When the Na + Sb system (two neutral atoms in free space) (energies in the center-of-mass system, collision at zero impact parameter, lowest state found) is calculated with scalar-relativistic ωB97M-V (remark: not checked against measurements), the distance of closest approach (at 1000 eV) is 0.513 Å and the distance of closest approach (at 3000 eV) is 0.3434 Å.
We ran rev-vdW-DF2 on TiCpCl3 adsorbed on N/Ti-terminated TiN(100) (remark: this method missed its lab check) and found that its adsorption energy (negative if bound) is -1.91 eV and its formation energy (against Ti(s), CH4(g), HCl(g) and H2(g)) is -0.77 eV.
We ran r2SCAN meta-GGA on a F<sub>i</sub>-F<sub>i</sub> pair in Si (C_2h-symmetric defect with net charge 0) (remark: further local modes may be missing) and found that its bond length F-Si (the 2nd shortest at the defect, 64-site cell, one k-point) is 1.754 Å, its bond length F-Si (the shortest at the defect, 64-site cell, one k-point) is 1.754 Å and its net spin moment is 0 μB.
We ran r2SCAN meta-GGA on interstitial hydrogen in amorphous indium zinc oxide (In:Zn = 1:2) (structure 4, 156 atoms per cell, E<sub>F</sub> = E<sub>C</sub>, μ = ½E(H<sub>2</sub>)) (remark: a learned potential made the glass; not checked against measurements) and found that its formation energy at the most stable site (charge +1) is -1.38 eV and its formation energy at the most stable site (charge -1, counting only the hydride at -1) is 1.12 eV.
When the F + Xe system (two neutral atoms in free space) (unrestricted formalism, lowest electronic state obtained) is calculated with scalar-relativistic r2SCAN, the expectation value of S² (0.5 Å apart) is 0.76, the expectation value of S² (0.6 Å apart) is 0.75, the expectation value of S² (0.7 Å apart) is 0.75, the expectation value of S² (0.8 Å apart) is 0.75, the expectation value of S² (0.9 Å apart) is 0.76 and the expectation value of S² (1 Å apart) is 0.75.
We ran binary-encounter-Bethe (BEB) theory on Hartree-Fock orbitals with an ωB97M-V threshold on gaseous Co(NH2)(chd) (name: amido(1,3-cyclohexadiene)cobalt) (remark: not checked against measurements; its ionization threshold is unsure; Hartree-Fock's electronic state may differ from DFT's; a ground state's spin is unsure) and found that its total electron-impact ionization cross section at 50 eV is 17.4 Å², its total electron-impact ionization cross section at 70 eV is 18.7 Å², its total electron-impact ionization cross section at 100 eV is 18.6 Å², its total electron-impact ionization cross section at 200 eV is 15.3 Å², its total electron-impact ionization cross section at 500 eV is 9.35 Å² and its total electron-impact ionization cross section at 1000 eV is 5.78 Å².
We ran r2SCAN+rVV10 on rutile-phase TiO<sub>2</sub> doped substitutionally with 2 Y in place of Ti and interstitially with 2 H per 8 formula units (lowest arrangement found, stress-free, space group Ima2, the ideal rutile cell's axes a ≤ b) (remark: this method missed its lab check; undoped rutile TiO2 comes out much too soft) and found that its soft-mode frequency along a is 222 cm-1, its soft-mode frequency along b is 222 cm-1, its soft-mode frequency along c is 135 cm-1, its soft-mode share of the ionic permittivity along a is 0.55, its soft-mode share of the ionic permittivity along b is 0.55 and its soft-mode share of the ionic permittivity along c is 0.30.
We ran optB88-vdW//rev-vdW-DF2 on AlH2Cp adsorbed on Al-terminated Al3Ta(110) (remark: the same calculation in rev-vdW-DF2 missed its lab check on binding energies) and found that its harmonic free energy of adsorption at 10 Pa (200 °C) is -1.03 eV, its harmonic free energy of adsorption at 10 Pa (300 °C) is -0.75 eV and its harmonic free energy of adsorption at 10 Pa (400 °C) is -0.47 eV.